DFT results

* CuGa<sub>3</sub>As<sub>2</sub>Te<sub>2</sub> in No. 115: r2SCAN+rVV10 vibrational free energy (50 K) 29 meV/atom, vibrational free energy (100 K) 24 meV/atom, vibrational free energy (200 K) 3 meV/atom, vibrational free energy (298 K) -29 meV/atom, vibrational free energy (600 K) -171 meV/atom, vibrational free energy (1000 K) -418 meV/atom
* monoclinic AlCl4 in C2/m, #12: r2SCAN+rVV10 vibrational free energy (50 K) 38 meV/atom, vibrational free energy (100 K) 33 meV/atom, vibrational free energy (200 K) 14 meV/atom, vibrational free energy (298 K) -16 meV/atom, vibrational free energy (600 K) -147 meV/atom, vibrational free energy (1000 K) -380 meV/atom
* DyCrTeO<sub>6</sub> in No. 163: r2SCAN+U vibrational free energy (50 K) 73 meV/atom, vibrational free energy (100 K) 72 meV/atom, vibrational free energy (200 K) 64 meV/atom, vibrational free energy (298 K) 50 meV/atom, vibrational free energy (600 K) -29 meV/atom, vibrational free energy (1000 K) -188 meV/atom
* TiTaV2O6 in P1: r2SCAN+U vibrational free energy (50 K) 67 meV/atom, vibrational free energy (100 K) 66 meV/atom, vibrational free energy (200 K) 59 meV/atom, vibrational free energy (298 K) 44 meV/atom, vibrational free energy (600 K) -36 meV/atom, vibrational free energy (1000 K) -198 meV/atom